Computed values

* TaNb₃Ni₁₂ (space group Immm, #71): r²SCAN electronic density of states near the Fermi level (within about 0.4 eV) 0.466 states/eV per atom, energy of mixing ΔE_mix (reference states: TaNi₃ and NbNi₃, both in space group I4/mmm) 0.091 meV/atom
* Mg₂Pb₄S₅Se (space group Pmm2, #25), neutral Va_S (site 2 of 5), periodic cell with 24 atoms: HSE06 average nearest-neighbor outward relaxation at the defect site -0.023 Å, maximum host-atom displacement Δr_max 0.485 Å
* MgCdO₂ (space group Pmmn, #59), neutral Cd_Mg, 32-atom simulation cell, with respect to the elemental phases: SevenNet-l3i5+D3(BJ) (machine-learned potential) formation energy 3.7 eV
* Cs₂TcBr₆ (space group Fm-3m, #225): PBEsol (remark: doubtful: the average over energy may be far from the value at the Fermi level itself, and can even change the other way) electronic density of states near the Fermi level (within about 0.2 eV) 1.389 states/eV per atom
* Pd6Cu5Ge (space group Immm), neutral Cu vacancy (next to 8 Pd), 24-atom cell, from the pure elements: optPBE-vdW (remark: doubtful: it includes the strain energy of another functional's geometry) formation energy 0.5 eV
* Sc₃NiCu₂ (space group Cmmm, #65), (010) face, film 13.4 angstroms in thickness: mBEEF (remark: doubtful: it includes the strain energy of another functional's geometry) γ_surf 1.3 J m-2
* Zn₈SSe₇ (space group P3m1, #156), Cl_Se (site 3 of 7), 1 in every 21 substituted: r²SCAN substitution energy E_sub 1.6 eV
* Na₃AuO₂ (space group P4₂/mnm, #136), Cd_Au, 1 in every 8 substituted: r²SCAN substitution energy E_sub 0.9 eV
* CaAu₄Cd₂ (space group I4/mmm, #139), Pt_Au, 1 in every 16 substituted: HSE06 (remark: doubtful: it includes the strain energy of another functional's geometry) substitution energy E_sub -0.3 eV
* Ta₂Ni₃ (space group P4/nmm, #129), Nb_Ta (10-fold site), 1 in every 16 substituted: BEEF-vdW (remark: doubtful: it includes the strain energy of another functional's geometry) substitution energy E_sub 0.2 eV
* Co6Ga4SnGe3 (space group C2): HSE06 (remark: doubtful: it includes the strain energy of another functional's geometry) energy of mixing ΔE_mix (reference states: Co₃Ga₂Ge₂ and Co₃Ga₂Sn₂, both in space group Immm) 48.12 meV/atom
* Ba₂Ca₃Ag₂ (space group C2/m, #12), (110) face, film 4.2 angstroms in thickness: HSE06 calculated VBM–CBM gap 0.0 eV
* Ca₂MgPt₇P₃ (space group I-4m2, #119), neutral Pt_P (4-fold site), 26-atom simulation cell, with respect to the elemental phases: PET-OMat-S (machine-learned potential) formation energy 2.3 eV
* Hf7TiC8 (space group C2/m), neutral Ti-on-Hf antisite (site 1 of 4), 32-atom cell, from the pure elements: LDA (remark: doubtful: it includes the strain energy of another functional's geometry) formation energy 0.8 eV
* two-layer pseudowollastonite (CaSiO₃), Fe_Si (site 1 of 2), 1 in every 6 substituted: HSE06 calculated largest energy gap near the Fermi level 2.771 eV, calculated gap between the highest occupied and lowest unoccupied levels 2.771 eV, total spin magnetic moment of the cell 4 Bohr magnetons, maximum spin magnetic moment on a single atom 3.049 Bohr magnetons
* Ag₈Sb (space group I4/mmm, #139), (100) face, film 4.3 angstroms in thickness: LDA calculated VBM–CBM gap 0.0 eV
* Pt8PdAl2 (space group C2/m), (001) surface, 11.9 Å film: vdW-DF3-opt2 E_vac − E_F 5.2 eV
* Hg2TeS (space group P1): PBEsol E_f -0.1 eV per atom
* MgTi₅ (space group P-6m2, #187): r²SCAN lattice constant a 2.955 Å, unit-cell edge length c 14.29 Å, ρ_calc 4.051 g cm⁻³, nearest-neighbor distance averaged over all atoms 2.842 Å, shortest interatomic distance 2.801 Å
* Ca2CuN2 (space group I4/mmm), Ag substituting for Cu, 1 in 9: HSE06 electronic density of states near the Fermi level (within about 0.4 eV) 0.453 states/eV per atom
* Ba₂CaRuFe₂O₉ (space group P-3m1, #164): HSE06 (remark: doubtful: it includes the strain energy of another functional's geometry) energy of mixing ΔE_mix (reference states: Ba₃RuFe₂O₉ and Ca₃RuFe₂O₉, both in space group P-3m1) 8.177 meV/atom
* Rb₂TiCl₄Br₂ (space group I4/mmm, #139), (100) face, film 10.7 angstroms in thickness: LDA conduction band minimum below the vacuum level 5.0 eV
* Ta₂Co (space group I4/mcm, #140), Zr_Ta, 1 in every 16 substituted: TM electronic density of states near the Fermi level (within about 0.4 eV) 0.940 states/eV per atom
* CrNi₄ (space group I4/m, #87), (001) face, film 3.4 angstroms in thickness: PBEsol magnetic moment 0.5 Bohr magnetons per atom